Calculated properties

Calculations on Ba5Re3O15Br (space group P63cm) with r2SCAN+rVV10 yield a density of 6.46 g/cm³, an energy above competing phases of -92 meV/atom and a cohesive energy of 5.91 eV/atom. With r2SCAN+D4, we obtain for orthorhombic AlOCl (space group Pmmn, No. 59) a density of 2.93 g/cm³ and an energy above competing phases of 6 meV/atom. As measured, it has a density of 2.6 g/cm³ (powder, X-ray density, X-ray diffraction). With r2SCAN+rVV10, we obtain for scheelite LuVO4 a density of 7.17 g/cm³, an energy above competing phases of -196 meV/atom and a cohesive energy of 6.77 eV/atom. As measured, LuVO4 (zircon type, I41/amd) has a density of 6.23 g/cm³. Calculations on Ca2Mg2ZrN4 (space group R-3m) with GGA-PBEsol yield a density of 3.94 g/cm³. Calculations on orthorhombic Ag2O3 (space group Fdd2, No. 43) (nonmagnetic calculation) with r2SCAN+D4 yield a density of 7.12 g/cm³. In the lab, Ag2O3 (Fdd2) shows a density of 7.084 g/cm³. Calculations on La3Si2 (space group Cmmm) with r2SCAN meta-GGA yield a density of 5.44 g/cm³, a cohesive energy of 4.83 eV/atom and a states at Fermi level of 0.875 per eV per atom. When La3Si2 (P4/mbm) is measured, the density is 5.633 g/cm³ (X-ray). With r2SCAN meta-GGA, we obtain for orthorhombic LuCrB4 (space group Pbam, No. 55) a density of 7.95 g/cm³, an energy above competing phases of -135 meV/atom, a cohesive energy of 6.16 eV/atom and a states at Fermi level of 0.03 per eV per atom. Calculations on tetragonal Sr9MgSi10P20 (space group I-4, No. 82) with r2SCAN+rVV10 yield a density of 3.16 g/cm³, an energy above competing phases of 35 meV/atom and a cohesive energy of 4.24 eV/atom. With r2SCAN meta-GGA, we obtain for NaGeAsS (space group P3m1) a density of 3.56 g/cm³ and a cohesive energy of 3.24 eV/atom. Calculations on tetragonal Ti3Ag7Ga2 (space group P4/mmm, No. 123) with r2SCAN+rVV10 yield a density of 8.80 g/cm³, an energy above competing phases of 45 meV/atom, a cohesive energy of 3.76 eV/atom and a states at Fermi level of 0.50 per eV per atom. Calculations on α-MoTe2 with vdW-DF3-opt2 yield a density of 7.72 g/cm³ and an energy above competing phases of -79 meV/atom. In experiments on it, the density is 7.7 g/cm³. Calculations on rhombohedral Tl3AsSe3 (space group R3m, No. 160) with r2SCAN+rVV10 yield a density of 7.63 g/cm³, an energy above competing phases of -26 meV/atom and a cohesive energy of 2.97 eV/atom. Measurements on Tl3AsSe3 (R3m) find a density of 7.83 g/cm³.